Computed values

Task: estimate the r²SCAN result for ZnIn12Bi3 (No. 123).
Answer: nearest-neighbour spacing d(In–In) 3.16 Å, minimum Zn–In interatomic distance 3.16 Å and minimum In–Bi interatomic distance 3.29 Å

Task: estimate the r²SCAN result for Y3RuPt2In2Sn (Amm2).
Answer: minimum Ru–Sn interatomic distance 2.71 Å, minimum Ru–In interatomic distance 2.78 Å, minimum Pt–Sn interatomic distance 2.89 Å and minimum Y–Pt interatomic distance 3.00 Å

Task: estimate the r2SCAN+rVV10 result for Th7Te12 (No. 174).
Answer: minimum Th–Te interatomic distance 3.13 Å

Q: What does r2SCAN+rVV10 give for Pb2CeF8 (C2/m)?
A: The minimum Ce–F interatomic distance is 2.19 Å and the minimum Pb–F interatomic distance is 2.35 Å.

Q: What does r2SCAN+rVV10 give for Na2GeO2(OH)2·5H2O (No. 4)?
A: The minimum O–H interatomic distance is 0.97 Å, the minimum Ge–O interatomic distance is 1.73 Å and the minimum Na–O interatomic distance is 2.26 Å.

Task: estimate the r2SCAN+rVV10 result for ordered PtSe0.5S1.5 (No. 12).
Answer: minimum Pt–S interatomic distance 2.39 Å and minimum Pt–Se interatomic distance 2.48 Å

Task: estimate the r²SCAN result for ordered Ba0.25Sr0.75Pd2 (No. 160).
Answer: nearest-neighbour spacing d(Pd–Pd) 2.77 Å, minimum Sr–Pd interatomic distance 3.24 Å and minimum Ba–Pd interatomic distance 3.28 Å

Q: What does r²SCAN give for ScIrAl (No. 62)?
A: The minimum Ir–Al interatomic distance is 2.52 Å and the minimum Sc–Ir interatomic distance is 2.72 Å.

Q: What does r²SCAN give for Pd6CuIn3 (No. 11)?
A: The minimum Pd–Cu interatomic distance is 2.62 Å and the minimum Pd–In interatomic distance is 2.64 Å.

Task: estimate the r²SCAN result for LaYSc (No. 156).
Answer: minimum Y–Sc interatomic distance 3.40 Å and minimum La–Sc interatomic distance 3.46 Å

Q: What does r²SCAN give for Ba5Pt2Au5 (C2/m)?
A: The minimum Pt–Au interatomic distance is 2.76 Å, the nearest-neighbour spacing d(Au–Au) is 2.88 Å, the minimum Ba–Au interatomic distance is 3.23 Å and the minimum Ba–Pt interatomic distance is 3.30 Å.

Q: What does r²SCAN give for FrRb2PtO4 (Immm)?
A: The minimum Pt–O interatomic distance is 1.89 Å, the minimum Rb–O interatomic distance is 2.86 Å and the minimum Fr–O interatomic distance is 3.22 Å.